Calculated properties

When YScMg3 (space group P-1) is calculated with DFT (r2SCAN), the ΔHf is 0.00 eV/atom.
When Ta6MnAl6 (space group R-3m) is calculated with DFT (r2SCAN) (remark: metallic, and in good metals electrons carry most of the heat), the ratio of bulk modulus to shear modulus is 1.50, the longitudinal elastic wave velocity (vl) is 5.59 km/s, the shear wave velocity is 3.32 km/s, the Debye velocity is 3.68 km/s, the TD is 435 K and the minimum phonon thermal conductivity is 1.1 W/m-K.
We ran hybrid DFT (HSE06) on xenotime-type HoAsO4 (remark: 4f levels left out) and found that its calculated band-gap energy is 6.07 eV.
When Ca3CuZn3 (space group C2/m) is calculated with DFT (r2SCAN), the absorptive part of the interband relative permittivity at 3 eV is 4.1 and the absorptive part of the interband relative permittivity at 5 eV is 3.3.
When Na3InCr2S6 (space group C2/m) is calculated with r2SCAN shifted to the HSE06 gap, the long-wavelength limit of the optical refractive index n∞ is 2.48, the optical dielectric constant is 6.16, the n at 589 nm is 2.69, the static electronic birefringence is 0.221, the refractive-index anisotropy at 589 nm is 0.305 and the V-number is 7.9.
When Rh2NiGa (space group P4/mmm) is calculated with DFT (r2SCAN), the 4d orbital population per Rh atom (occupied states) is 8.4, the occupied Rh 4d band center relative to the Fermi level is -2.73 eV, the 3d orbital population per Ni atom (occupied states) is 8.6, the occupied Ni 3d band center relative to the Fermi level is -2.03 eV, the 4s orbital population per Ga atom (occupied states) is 1.1 and the occupied Ga 4s band center relative to the Fermi level is -7.59 eV.
We ran DFT (r2SCAN) on SrCaZn2F8 (space group I-4) and found that its density of states effective mass for electrons is 0.57 mₑ, its NC (300 K) is 1.1e+19 cm^-3, its energy distance from the lowest conduction band to the next is 3.26 eV, its effective mass (holes) is 10 mₑ, its effective hole mass for density of states calculations is 7.8 mₑ and its VB effective density of states at room temperature is 5.5e+20 cm^-3.
We ran DFT (r2SCAN) on Na2Ti2Bi2O (space group I4/mmm) and found that its principal component of the electric field gradient at the oxygen site is -2.15 ×10²¹ V/m², its ηQ(O) is 0.09, its magnitude of the O quadrupole coupling constant is 1.33 MHz and its highest O NQR frequency is 0.398 MHz.
We ran r2SCAN+rVV10 on Cs3AcSc2Te6 (space group C2/m) and found that its calculated lowest direct bandgap is 1.97 eV and its calculated fundamental gap including spin–orbit effects is 1.20 eV.
We ran DFT (r2SCAN) on Mg8Rh2Pd (space group C2/m) and found that its dNN(Mg–Rh) is 2.66 angstrom and its dNN(Mg–Pd) is 2.75 angstrom.
When La5Zn4In (space group P4/mmm) is calculated with DFT (r2SCAN), the mean Bader charge on lanthanum atoms is 1.12 e, the mean Bader charge on zinc atoms is -1.12 e and the mean Bader charge on indium atoms is -1.14 e.
We ran DFT (r2SCAN) on CeYP2 (space group R-3m) and found that its reflectivity for light of wavelength 450 nm is 35 %, its reflectivity for light of wavelength 550 nm is 36 %, its reflectivity for light of wavelength 633 nm is 40 % and its reflectivity for light of wavelength 650 nm is 40 %.
When Ti8C4Bi (space group C2/m) is calculated with DFT (r2SCAN), the average imaginary part of the interband relative permittivity (800–2500 nm) is 33.
When Nb4FeGe3 (space group I4/mcm) is calculated with DFT (r2SCAN), the magnetization M is 0.35 Bohr magnetons per atom.
When Hf2RhIn (space group P4/mmm) is calculated with DFT (r2SCAN), the principal component of the electric field gradient at the indium site is -12.6 ×10²¹ V/m², the ηQ(In) is 0.00, the magnitude of the In quadrupole coupling constant is 235 MHz and the highest In NQR frequency is 39.1 MHz.
We ran r2SCAN+rVV10 on Ag2MgInTe4 (space group I-4) and found that its magnitude of the In quadrupole coupling constant is 11.9 MHz, its highest In NQR frequency is 1.98 MHz, its principal component of the electric field gradient at the tellurium site is 21.6 ×10²¹ V/m² and its ηQ(Te) is 0.40.
We ran DFT (r2SCAN) on PdCuZn6 (space group C2/m) and found that its mean Bader charge on palladium atoms is -0.63 e, its mean Bader charge on copper atoms is -0.14 e and its mean Bader charge on zinc atoms is 0.13 e.
When BaNi5Ge2 (space group Immm) is calculated with DFT (r2SCAN), the real part of the dielectric constant at a wavelength of 633 nm is -6.1 and the imaginary part of the relative permittivity at 633 nm is 17.
When NaTlZn2F6 (space group P4/mmm) is calculated with DFT (r2SCAN), the density of states effective mass for electrons is 0.60 mₑ, the NC (300 K) is 1.2e+19 cm^-3, the energy distance from the lowest conduction band to the next is 1.75 eV, the effective mass (holes) is 1.6 mₑ, the effective hole mass for density of states calculations is 4.5 mₑ and the VB effective density of states at room temperature is 2.4e+20 cm^-3.
We ran DFT (r2SCAN) on Ti3TcZn2 (space group P4/mmm) and found that its dNN(Ti–Tc) is 2.66 angstrom and its dNN(Ti–Zn) is 2.73 angstrom.
We ran DFT (r2SCAN) on Hf3Ni2Ge3 (space group Cmcm) and found that its average Bader volume of Hf is 14.8 Å³, its average Bader volume of Ni is 13.8 Å³ and its average Bader volume of Ge is 18.4 Å³.
When SrCaCu2Ge2 (space group P-3m1) is calculated with DFT (r2SCAN), the absorptive part of the interband relative permittivity at 0.5 eV is 11, the absorptive part of the interband relative permittivity at 0.75 eV is 3.8, the absorptive part of the interband relative permittivity at 1 eV is 15, the absorptive part of the interband relative permittivity at 1.25 eV is 22, the absorptive part of the interband relative permittivity at 1.5 eV is 18 and the absorptive part of the interband relative permittivity at 2 eV is 15.
When KCaReH9 (space group Pnma) is calculated with DFT (r2SCAN), the real part of the dielectric constant at a wavelength of 633 nm is 1.1 and the imaginary part of the relative permittivity at 633 nm is 5.7.
We ran r2SCAN+rVV10 on RbCuThSe3 (space group Cmcm) and found that its calculated band-gap energy is 1.93 eV.